wurtzite AlN (P63mc), Zn on Al's site next to a vacancy of N, charge -1, spin 1/2, about Cs symmetry, nucleus: Al with 3 N at 1.88 to 1.91 Å, with the most spin
functional: PBEsol on HSE06 geometries
remark: the sign means little, as η is near 1
e²qQ/h of ²⁷Al: 6.19 MHz